Calculated properties

MoSe2(0001) (P6_3/mmc)/GaAs(110) (F-43m) stack
functional: r2SCAN+rVV10
work of separation: 0.264 J/m²
shortest distance across: 3.52 Å
interface dipole: 0.0426 eV

NdBO3(101) (Pnma)/HfO2(100) (Pca2_1) stack
functional: r2SCAN+rVV10
work of separation: 1.56 J/m²
shortest distance across: 1.57 Å
interface dipole: -1.18 eV

FeCo(110) (Pm-3m)/NaHF2(01-12) (R-3m) stack
functional: r2SCAN+rVV10
remark: this method failed a lab check: work of separation
work of separation: 0.297 J/m²

CeO2(110) (Fm-3m)/GeSe(001) (Pnma) stack
functional: r2SCAN+rVV10
work of separation: 0.701 J/m²
shortest distance across: 1.74 Å
interface dipole: -0.172 eV